DFT results

Q: What does LAK on r²SCAN geometries give for an O atom (bonded to 2 Ga and 2 Zn; 2.82 Å from the defect) at an O vacancy (charge +2; the missing O was bonded to 1 Ga and 2 Zn; nearest metals Ga at 2.0 Å, Zn at 2.1 Å, Zn at 2.7 Å, Ga at 3.1 Å and Ga at 3.1 Å) in a-InGaZnO₄ obtained at a quenching rate of 3 K ps⁻¹ (remark: such values missed their lab check; a learned potential made the glass; the structure isn't a minimum in HSE06; includes a lasting rearrangement of the glass)?
A: The oxygen-17 quadrupolar coupling C_Q is -2.51 MHz.